Simulation summary

r²SCAN gives an O atom (bonded to 2 Ga; 2.90 Å from the defect) at an O vacancy (charge 0; the missing O was bonded to 1 In, 1 Ga and 1 Zn; nearest metals Ga at 1.5 Å, Zn at 1.7 Å, In at 2.3 Å, Zn at 3.0 Å and Zn at 3.2 Å) in a-InGaZnO₄ at a low density of 5.24 g/cm³ (remark: not checked against measurements; a learned potential made the glass; the structure isn't a minimum in HSE06; with the core hole its sign may differ) an O 1s binding energy shift without final-state effects, relative to the O average in the defect-free film of -0.56 eV and an initial-state oxygen 1s core-electron binding energy minus that of the same atom without the defect of 0.17 eV.